First-principles data

Crystal & Symmetry & Case & Theory & Remark & Result \\
\hline
α-alumina & - & Na substitutional on Al, charge -1, spin 1/2, about C1 symmetry, nucleus: O with 3 Al at 1.87 to 1.96 Å and 1 Na at 2.10 Å, with the most spin & PBEsol on HSE06 geometries & - & isotropic ¹⁷O hyperfine coupling a -26.4 MHz; axial ¹⁷O hyperfine coupling b (A∥ = a + 2b) -76.0 MHz; quadrupole coupling eQVzz/h of ¹⁷O -6.72 MHz; net spin on the atom (in its Voronoi cell) 0.476 electrons \\
aminated monoclinic HfO2(001), with 3.8 bridging NH2 and 3.8 bridging OH per nm² & - & O atom (in HO2; bonded to H and O; donating an H bond to O) of reacted O3 (split into HO2 (with H from the slab, on Hf) and H2NO (with NH2 from the slab, with no bond to the surface)), coverage 0.95 per nm² & r2SCAN ΔSCF on r2SCAN+rVV10 geometries & not checked against measurements; the surface is metastable, as it has a lower form; other products may be lower & initial-state part of the O 1s shift (relative to O bonded to 2 O in gaseous O3) -7.26 eV \\
aqueous Si(OH)2F-OSiH3 + OH⁻ reaction (Si–O cleavage, SiO2 cluster model) & - & associative attack at 1 molar etchant, with 6 more water molecules included explicitly & r2SCAN-D4/SMD//B3LYP-D4 & this method missed its lab check & Gibbs energy barrier at 25 °C (largest rise from the reactants or any minimum reached first) 51.3 kJ/mol; log10 of the Eyring rate per bond in s⁻¹ (25 °C, 1 mol/L of etchant) 3.8 \\
the aqueous oxidation of the Si-Si bond of SiH2-SiH2 in the ring SiH2(SiH2)4 (a cluster model of amorphous silicon) by peracetic acid & - & 3 further explicit waters, etchant at 1 mol/L, multistep oxidation & ωB97M-V/C-PCM//B3LYP-D4 & this method missed its lab check & Gibbs energy of the reactant complex relative to the separated reactants (25 °C) 26.7 kJ/mol; Gibbs energy of the intermediate relative to the separated reactants (adduct, 25 °C) 106.0 kJ/mol; Gibbs energy of the second transition state relative to the separated reactants (Si-O forms, Si-Si breaks, O-O breaks and H transfer, 25 °C) 119.2 kJ/mol; Gibbs energy of the product complex relative to the separated reactants (25 °C) -463.2 kJ/mol \\
the reaction AlI4* → AlI3* + I* on Al-terminated D023-ZrAl3(110) & - & - & rev-vdW-DF2 & this method missed its lab check; no saddle, as the path falls straight to the products & energy of the proposed path's top above the adsorbed reactant 0.04 eV \\
gaseous InH(NH2)2 & - & name: diamidohydridoindium & G0W0@ωB97X-D3(BJ)//ωB97X-D3(BJ) & - & binding energy of occupied level 1 (counted from the highest, with levels of like energy grouped) 9.0 eV \\
ordered Hf0.5Zr0.5O2 & #65 & Gd substitutional on Zr & r2SCAN with HSE06 band edges & this method missed its lab check & highest stable charge 1 e \\
amorphous oxide with a metal composition of In:Ga:Zn = 1:3:6 & - & O atom (neighbours Ga at 1.90 Å (which has 4 O), Zn at 1.97 Å (4 O), Zn at 2.02 Å (4 O), Zn at 2.09 Å (4 O); 1.88 Å from the defect) at an O vacancy (charge +2; the missing O was bonded to 1 Ga and 2 Zn; nearest metals Zn at 1.8 Å, Ga at 2.4 Å, Zn at 2.5 Å, Zn at 2.7 Å and Ga at 2.8 Å) & HSE06 ΔSCF on r2SCAN geometries & not checked against measurements; a learned potential made the glass; includes a lasting rearrangement of the glass; without the cell's charged background, about 0.2 eV higher per unit of positive charge & core-level O 1s binding-energy shift (relative to its element's mean in the defect-free film) 1.10 eV \\
bare wurtzite ZnO(10-10) & - & ordered monolayer of the amine C8H19N (R-NH2 → RNH2*, R = octyl) & rev-vdW-DF2 & not checked against measurements; a small difference, which magnifies errors & reaction energy per added molecule (on going from 2.98 to 3.98 per nm², negative if favourable) -1.6 eV; reaction energy per added molecule (on going from 3.98 to 4.47 per nm², negative if favourable) -1.2 eV \\
Co(acac)3(ad) → Co(acac)2(ad) + acac(ad) at the cobalt (0001) surface & - & acac: acetylacetonate & RPBE//rev-vdW-DF2 & this method puts whole depositions too far uphill & reaction energy (each species adsorbed separately) -0.06 eV \\
hafnium disilicide & #63 & freestanding NW (wire axis ∥ [001], D = 0.58 nm), 6-atom Hf2Si4 repeat unit, axial transport at 300 K & r2SCAN meta-GGA & not checked against measurements; its moments are unsure; another spin state competes & ballistic conductance (Fermi level shifted by -0.2 eV) 2.93 G₀; ballistic conductance (Fermi level shifted by -0.1 eV) 2.09 G₀; ballistic conductance (Fermi level shifted by +0.1 eV) 2.71 G₀; ballistic conductance (Fermi level shifted by +0.2 eV) 3.92 G₀ \\
the gas-phase protolysis TiH2Cl2 + H2 → TiH3Cl + HCl & - & - & ωB97X-D3(BJ) & - & reaction entropy at 298 K and 1 bar 18.8 J/(mol K); zero-point contribution to the reaction enthalpy 1.8 kJ/mol \\
ruthenium & #194 & Al_Ru + O_i defect complex, 96-atom host supercell & PBEsol on rescaled r2SCAN geometries & not checked against measurements; only an order of magnitude, with no vibrational entropy & log10 of the equilibrium pairing constant (the pairs' concentration over the product of the lone atoms', all per host atom, in dilute solution at 100 °C) 16.3; log10 of the equilibrium pairing constant (the pairs' concentration over the product of the lone atoms', all per host atom, in dilute solution at 400 °C) 9.0 \\
monoclinic zirconia & #14 & Zn substitutional on Zr, total magnetic moment 0 μB for q = 0 and 1 μB for q = -1 & r2SCAN meta-GGA & one charge is never the lowest (negative U) & mass-weighted displacement ΔQ between the charge states (0/-1) 4.47 amu^½ Å; largest displacement of an atom between the charge states (0/-1) 0.85 Å \\
SiH2I2 adsorbed on α-cristobalite SiO2(101) with 4.9 F per nm² & - & coverage 0.61 per nm², intact & r2SCAN+rVV10 & - & net Bader charge on the adsorbate 0.06 e; vacuum level shift on adsorption -0.13 eV \\
dissociation of TiBr4* into TiBr3* and Br* on the Si-terminated C54 TiSi2(111) surface precovered with 17.6 H atoms/nm² & - & periodic surface cell of 1.36 square nanometres & RPBE//rev-vdW-DF2 & the surface itself rearranges; an adsorbed state may be short-lived; the layer has a lower arrangement that the search missed; the search may have missed a lower arrangement of the layer; may include a further rebuilding of the surface; the reactant is unbound in this method, so this means little & activation barrier from the adsorbed reactant 1.09 eV \\
reaction TiCpCl3* → TiCl3* + (Cp)* on Al-terminated Al3Ti(110) precovered with 2.9 CH3CH(CH2)CH3 per nm² & - & periodic surface cell of 1.4 square nanometres & harmonic transition-state theory on rev-vdW-DF2 & this method missed its lab check on clean surfaces' barriers; the program warned about an electronic state; the barrier may be too high, as the path starts above the reactants' lowest state; the layer rearranges into a higher form than its reference, and a lower one may exist; the search may have missed a lower arrangement of the layer; may be too fast, as any rise to the separated fragments isn't counted & log10 of the forward rate constant in s⁻¹ (200 °C) -5.7; log10 of the forward rate constant in s⁻¹ (300 °C) -2.6; log10 of the forward rate constant in s⁻¹ (400 °C) -0.4 \\
amorphous ternary oxide containing gallium and zinc in a mole ratio of 2 to 1 & - & Ga atom (neighbours O at 1.86, 1.88, 1.92, 2.01, 2.12 and 2.17 Å; nearest metal Ga at 2.93 Å; 3.55 Å from the defect) at interstitial H (charge +1; as a hydroxyl; nearest metals Ga at 2.4 Å, Ga at 2.5 Å, Zn at 2.5 Å, Ga at 2.6 Å and Ga at 3.4 Å) & LAK on r2SCAN geometries & such values missed their lab check; a learned potential made the glass; includes a lasting rearrangement of the glass & quadrupole coupling C_Q of ⁷¹Ga 29.3 MHz; field-gradient asymmetry η 0.62 \\
a shorted capacitor of tetragonal (P4mm) PbTiO3 (001) between Fe(001) electrodes & - & 17 cation planes thick, ending in TiO2, bcc Fe strained to fit the film, abrupt single-domain model & r2SCAN+rVV10 & not checked against measurements; carriers spilled into the film in r2SCAN+rVV10, so barriers and fields reflect a pinned band edge, not the interface & out-of-plane zero-field polarization of the structure in the film's middle 83.7 μC/cm²; electric displacement field in the film's middle 82.9 μC/cm² \\
gas-phase reaction Sn(OAc)2 → Sn(OAc) + OAc & - & - & a collision-limit estimate on ωB97M(2)//PBE0-D3(BJ) & not checked against measurements & log10 of an upper bound on the high-pressure rate constant in s⁻¹ (200 °C) -26.5; log10 of an upper bound on the high-pressure rate constant in s⁻¹ (300 °C) -18.6; log10 of an upper bound on the high-pressure rate constant in s⁻¹ (400 °C) -13.0 \\
gaseous AuI2 & - & name: gold diiodide & binary-encounter-Bethe (BEB) theory on G0W0 levels//ωB97X-D3(BJ) & not checked against measurements & electron-impact ionization rate coefficient (Maxwellian electrons, kT = 2 eV) 8.7e-16 m³/s; electron-impact ionization rate coefficient (Maxwellian electrons, kT = 3 eV) 6.2e-15 m³/s; electron-impact ionization rate coefficient (Maxwellian electrons, kT = 5 eV) 3.5e-14 m³/s; electron-impact ionization rate coefficient (Maxwellian electrons, kT = 10 eV) 1.5e-13 m³/s \\
the reaction HCOOH* → HCOO* + H* on Mo(321) precovered with 2.7 CH2CHCH2 per nm² & - & 1.11 nm² cell & r2SCAN+rVV10//rev-vdW-DF2 & not checked against measurements & reaction energy (each species adsorbed separately) -1.33 eV \\
gallium nitride & - & complex formed by a F substitutional on N and a Fe substitutional on Ga, charge +1, spin 2, about Cs symmetry, nucleus: F with 3 Ga at 2.09 to 2.14 Å, part of the defect, 2.68 Å from the atom with the most spin & HSE06 hybrid DFT & in a test radical the isotropic part was over 25% off the all-electron value & isotropic ¹⁹F hyperfine coupling a -26.4 MHz; axial ¹⁹F hyperfine coupling b (A∥ = a + 2b) 2.13 MHz \\
amorphous oxide with a metal composition of In:Ga:Zn = 2:1:2 & - & O atom (bonded to 2 In and 2 Zn; 2.36 Å from the defect) at an O vacancy (charge +2; the missing O was bonded to 2 In, 1 Ga and 1 Zn; nearest metals Ga at 1.6 Å, Zn at 1.9 Å, In at 2.5 Å, In at 2.7 Å and In at 3.3 Å) & HSE06 on r2SCAN geometries & such values missed their lab check; a learned potential made the glass; includes a lasting rearrangement of the glass & quadrupole coupling C_Q of ¹⁷O -3.29 MHz \\